Calculated properties

polar orthorhombic (Pca21) ZrO2 with Zn on 3.12% of the cation sites and compensating vacancies on 1.56% of the O sites, (111) film, 0% biaxial strain, Zr31ZnO63 SQS cell, homogeneous polarization switching with polar and spacer layers interchanged by PBEsol (remark: the same calculation in r2SCAN+rVV10 missed its lab check; real films switch at far lower fields) => ideal coercive field from the steepest point of the switching energy profile, forward 8.8 MV/cm, intrinsic switching field from the maximum slope of the energy path, backward 6.6 MV/cm